First-principles data

formula, symmetry, functional, result, experimental value
Bi₄FeS₇, "C2/m, #12", r2SCAN meta-GGA, density ρ 6.31 g/cc, -
thorium oxide difluoride, "P6₃/mmc, #194", r²SCAN+rVV10, density ρ 9.22 g/cc; E_compound − E_competing phases -30 meV per atom; cohesion energy 7.17 eV atom⁻¹, ThOF2 (phase not stated): density 9.1 g/cm³
Cs₂SnI₄, "I4/mmm, #139", r²SCAN+rVV10, density ρ 4.17 g/cc; E_compound − E_competing phases 32 meV per atom; cohesion energy 2.80 eV atom⁻¹, -
ZnNiO2, P4/mmm, r²SCAN+U+rVV10, density ρ 6.94 g/cc; E_compound − E_competing phases 41 meV per atom, -
Cd3AsI3, Pm, r2SCAN meta-GGA, density ρ 4.94 g/cc; E_compound − E_competing phases -13 meV per atom; cohesion energy 1.96 eV atom⁻¹, -
Cu₄TiTe₄, "Amm2, #38", r2SCAN meta-GGA, density ρ 6.29 g/cc; E_compound − E_competing phases 118 meV per atom; cohesion energy 3.50 eV atom⁻¹; density of states at the Fermi level 0.34 per eV per atom, -
MgV₃O₄, "Pmmm, #47", r²SCAN+U, density ρ 5.05 g/cc; E_compound − E_competing phases 15 meV per atom, -
NiAs₂O₆, "P3̄1m, #162", r²SCAN+U, density ρ 5.76 g/cc; E_compound − E_competing phases -60 meV per atom, -